First-principles data

crystal, symmetry, system, method, remark, "m*_DOS,e (HSE06) [m0]"
Mg7Zn3O10, Pmmn, carriers: electrons, "HSE06 with spin-orbit coupling where it matters, at 300 K", -, 0.56
BaNb2O6, Pmma, -, "HSE06 with spin-orbit coupling where it matters, at 300 K", -, 1.85
InAlO3, Pnma, -, "HSE06 with spin-orbit coupling where it matters, at 300 K", -, 0.34
K40Cu7AsO16Se8, Fmm2, carriers: electrons, "HSE06 with spin-orbit coupling where it matters, at 300 K", -, 0.72
Ba2Ge3SiO10, C2/m, -, "HSE06 with spin-orbit coupling where it matters, at 300 K", -, 0.37
NdAgO2, R-3m, -, "HSE06 with spin-orbit coupling where it matters, at 300 K", without spin-orbit coupling, 0.64
SrBe3O4, P-62c, -, "HSE06 with spin-orbit coupling where it matters, at 300 K", -, 0.49
BaSi4O9, Ama2, carriers: electrons, "HSE06 with spin-orbit coupling where it matters, at 300 K", -, 0.50
Al4Ge3O12, P2/m, -, "HSE06 with spin-orbit coupling where it matters, at 300 K", -, 0.44
vaterite-type YBO3, C2/c, carriers: electrons, "HSE06 with spin-orbit coupling where it matters, at 300 K", -, 2.50
BaSr3Ti4O12, I4mm, -, "HSE06 with spin-orbit coupling where it matters, at 300 K", -, 1.06
Ca4CdO5, I4/m, -, "HSE06 with spin-orbit coupling where it matters, at 300 K", -, 0.41
MgSiN2, Pmc2_1, -, "HSE06 with spin-orbit coupling where it matters, at 300 K", -, 0.39
Ag8PbMg16CdGa6S32, P-42m, carriers: electrons, "HSE06 with spin-orbit coupling where it matters, at 300 K", -, 1.31
Mg4CdO5, I4/m, -, "HSE06 with spin-orbit coupling where it matters, at 300 K", -, 0.33